At the r2SCAN+rVV10 level, C14H12CoF2O6 (P21/c) shows a hole effective mass along [010] of 8.3 m0 and a hole mass parallel to the c-axis of 9.3 m0.
At the r2SCAN+rVV10 level, C16H11Cl3O5 (P-1, triclinic) shows a hole eff. mass (2° from a) of 4.2 m0 and a hole mass m_h at 3° off the b-axis of 20 m0.
According to r2SCAN+U, the protactinium uranium titanium oxide PaUTi2O8 (P1, triclinic) has a hole effective mass along the a axis of 10 m0.
According to DFT (r2SCAN), the lithium actinium aluminum oxide Li2AcAlO4 (I-42m, tetragonal) has a valence-band hole effective mass within the ab plane of 1.0 m0 and a hole mass parallel to the c-axis of 1.7 m0.
According to r2SCAN+rVV10, the cesium osmium oxide Cs2OsO5 (Fmm2, orthorhombic) has a hole effective mass along the a axis of 11 m0, a hole mass parallel to the c-axis of 12 m0 and a hole effective mass along [010] of 14 m0.
At the r2SCAN+rVV10 level, C6H6CdN8O4 (C2/c, monoclinic) shows a hole mass 10° off the c-axis of 6.4 m0 and a hole effective mass at 10° from the a* axis of 40 m0.
At the DFT (r2SCAN) level, CsK2PaF8 (I-4m2) shows a valence-band hole effective mass within the ab plane of 14 m0.
At the r2SCAN+U+rVV10 level, the potassium manganese chloride KMnCl4 (C2/c, monoclinic) shows a hole effective mass along a direction 21° from [101] of 4.5 m0 and a hole effective mass along a direction 21° from [10−1] of 17 m0.
According to r2SCAN+rVV10, C14H12CuN8S2 (C2/c, monoclinic) has a hole effective mass along [010] of 6.8 m0 and a hole mass 5° off the c-axis of 11 m0.
At the DFT (r2SCAN) level, the barium strontium gallium oxide Ba2SrGa2O6 (I4/mmm, tetragonal) shows a valence-band hole effective mass within the ab plane of 0.86 m0.
At the DFT (r2SCAN) level, the calcium scandium aluminum selenide Ca2ScAlSe5 (Cmc21, orthorhombic) shows a hole mass parallel to the c-axis of 0.89 m0, a hole effective mass along the a axis of 1.1 m0 and a hole effective mass along [010] of 1.5 m0.
At the r2SCAN+rVV10 level, the rubidium calcium lead chloride Rb2CaPbCl6 (P21/c, monoclinic) shows a hole effective mass along a direction 15° from [10−1] of 2.7 m0, a hole effective mass m_h* at 21° from the (001) normal of 2.9 m0 and a hole effective mass along [010] of 3.5 m0.
According to DFT (r2SCAN), the yttrium scandium aluminum sulfide Y2ScAlS6 (R3, rhombohedral) has a valence-band hole effective mass within the ab plane of 1.7 m0 and a hole mass parallel to the c-axis of 0.41 m0.
At the DFT (r2SCAN) level, the sodium calcium hafnium oxide Na2CaHfO4 (P2/m, monoclinic) shows a hole effective mass along [010] of 0.75 m0, a hole effective mass along the a axis of 1.8 m0 and a hole effective mass perpendicular to the ab plane of 32 m0.
According to r2SCAN+rVV10, Ag2(SH)Cl (P4mm, tetragonal) has a valence-band hole effective mass within the ab plane of 0.76 m0 and a hole mass parallel to the c-axis of 1.7 m0.
At the DFT (r2SCAN) level, the copper gold fluoride CuAu3F9 (C2221, orthorhombic) shows a hole effective mass along [010] of 4.8 m0, a hole effective mass along the a axis of 5.9 m0 and a hole mass parallel to the c-axis of 6.0 m0.